Computed values

With DFT-PBEsol, we obtain for AgPt4Sr2Sb3 (space group #115) an E_f of -0.70 eV/atom. Calculations on TiIrCuIn (space group F-43m) with optB88-vdW yield a near-Fermi-level density of states (DOS, window half-width ≈ 0.2 eV) of 0.864 states/eV per atom and an avg. Fermi velocity vF of 2.843 10⁵ m/s. In the lab, LiBr (Fm-3m) shows a static permittivity of 13.33. With DFT (LDA), we obtain for wurtzite LiBr (space group #186) a static dielectric constant ε0 of 4.6. With SevenNet-l3i5 (machine-learned potential), we obtain for CdNi6Ta (space group #123) (-3% biaxial strain in the (001) plane) an energy difference ΔE with respect to the unstrained lattice of 18.60 meV atom⁻¹ and a mean in-plane stress σ∥ (positive = tensile) of -8.376 GPa.